Sr2Ti3O8 in Cmmm / DFT-HSE06 / heat of formation -3.22 eV atom⁻¹
Mg6SeS5 in C2/m / DFT-r2SCAN / shear modulus G 55 GPa / Young's modulus (Y) 134 GPa
V4O7 (tetravanadium heptoxide) in P-1 / DFT-HSE06 (remark: without scattering by spins) / a-axis lattice thermal conductivity at 300 K (BTE, HSE06) 11.59 W/m-K / b-axis lattice thermal conductivity at 300 K (HSE06, phonon BTE) 11.67 W/m-K / κL along c at 300 K (HSE06, phonon BTE) 12.22 W/m-K / average isotopically pure lattice thermal conductivity at 300 K (BTE, HSE06) 12.06 W/m-K / phonon thermal conductivity in the direction of highest conductivity at 300 K from HSE06 Boltzmann transport calculations 13.85 W/m-K
La6IrO12 in R-3 / DFT-r2SCAN (remark: the magnetic order is undecided) / largest site-resolved magnetic moment 1.23 Bohr magnetons / saturation magnetisation μ_0M_s 0.11 T / energy change from FM to the most stable non-FM ordering -1 meV per magnetic atom
La2Au3In5 in Cmc21 / DFT-r2SCAN / shear modulus G 33 GPa / Young's modulus (Y) 87 GPa
Y2Ge in Cmcm, spin-orbit: if heavy / DFT-r2SCAN / r2SCAN electron-phonon resistivity at 300 K in the lowest-resistivity direction, including any SOC correction 48.96 μΩ·cm / r2SCAN electrical resistivity anisotropy ratio (max/min, including any SOC correction) 1.79 / ρph(77 K) from Ziman's formula (r2SCAN, with any SOC correction) 11.38 μΩ·cm / phonon-limited TCR at 300 K (r2SCAN, including any SOC correction) 0.352 % per K / τ_Drude (300 K, r2SCAN, SOC-corrected where applicable) 28.3 fs / plasma energy ħω_p (r2SCAN) 1.66 eV
MgSiF6 in R-3 / fully quasi-harmonic phonons in HSE06 (with r2SCAN's k-mesh correction) / average linear thermal expansion coefficient at 300 K (HSE06, full QHA) 20.2 ppm/K
Mo3B2 in P4/mbm / phonons alone in r2SCAN, at 300 K / electron MFP at 300 K from r²SCAN 4.5 nm
ScAl(BO3)2 in R-3 / Boltzmann equation in r2SCAN / off-diagonal share of the lattice thermal conductivity at 300 K from r2SCAN Boltzmann transport 2.00 % / anisotropy factor κ_lat(max)/κ_lat(min) at T = 300 K from the BTE with the r2SCAN meta-GGA 1.15 / r2SCAN BTE phonon thermal conductivity κph in the direction of poorest heat conduction at 300 K 19.77 W/m-K / mean relative phonon linewidth at 300 K (r2SCAN) 0.8 % / BTE-calculated mean phonon thermal conductivity κph at 300 K using the r²SCAN functional 21.79 W/m-K
Al2SbP in I-42d / an optimally tuned hybrid (PBE-based) / tuned fraction of short-range exact exchange 29.0 % / spread Ω of the Wannier function used in the optimal tuning 3.87 Å²
Li4Ca3Si2N6 in C2/m / r2SCAN with the gap of HSE06, with independent particles / maximum principal index of refraction at λ = 532 nm 2.21
MnNi4Al3 in Im-3m / r2SCAN, at 300 K with vibrations / r2SCAN volume at 300 K including vibrational effects 12.02 Å3/atom
Mg4VO5 in I4/m / DFT-r2SCAN / atomic volume 9.5 Å3/atom
MgBeGe2As4 in I-4 / DFT-r2SCAN / maximum directional lattice thermal conductivity at 300 K from the Boltzmann transport equation with r2SCAN 22.83 W/m-K
M-type gadolinium orthotantalate / DFT-r2SCAN / mass density 8.81 g/cm³ / E_hull (compound itself excluded from the hull) -58 meV/atom / atomization energy per atom 7.40 eV atom⁻¹
ZnInGaTe4 in I-4 / DFT-HSE06 / calculated minimum direct energy gap 1.80 eV / mass density 5.54 g/cm³ / E_hull (compound itself excluded from the hull) 3 meV/atom
BaSr3O4 in Pm-3m / PBE0 / heat of formation -2.70 eV atom⁻¹
Hg2TeO5 in Pna21 / DFT-r2SCAN / calculated VBM–CBM gap 0.98 eV
beta-Pd2As / DFT-r2SCAN / shear modulus G 16 GPa / Young's modulus (Y) 45 GPa
Ac2SnTe in I41/amd / r2SCAN+rVV10 / mass density 7.48 g/cm³ / E_hull (compound itself excluded from the hull) -16 meV/atom / atomization energy per atom 4.82 eV atom⁻¹ / DOS at EF 0.14 per eV per atom
LiBC4N4 in P-43m / an optimally tuned hybrid / calculated VBM–CBM gap 10.88 eV
Nb3Mo3AlSn in Pmm2, (001) face / r2SCAN+rVV10 / surface formation energy 2.75 J m⁻²
TiSn4O10 in P42/mnm / DFT-HSE06 / atomic volume 11.7 Å3/atom
Ba3Pt7B2 in R-3m / DFT-r2SCAN / mass density 13.44 g/cm³ / E_hull (compound itself excluded from the hull) -7 meV/atom / atomization energy per atom 5.61 eV atom⁻¹ / DOS at EF 0.21 per eV per atom